Computed values

formula & theory & remark & result \\
\hline
bilayer with ZrNBr on top of GeH & r2SCAN+rVV10 with HSE06 band edges & this method failed a lab check: barrier for holes & VBO (GeH − ZrNBr) 1.89 eV \\
bilayer with InOCl on top of ZrSe₂ & r2SCAN+rVV10 with HSE06 band edges & this method failed a lab check: barrier for holes & VBO (ZrSe₂ − InOCl) 2.69 eV \\
bilayer with MoSi₂N₄ on top of Cu₂WS₄ & r2SCAN+rVV10 with HSE06 band edges & this method failed a lab check: barrier for holes & VBO (Cu₂WS₄ − MoSi₂N₄) -0.398 eV \\
InOBr on InSe & r2SCAN+rVV10 with HSE06 band edges & this method failed a lab check: barrier for holes & VBO (InSe − InOBr) 1.48 eV \\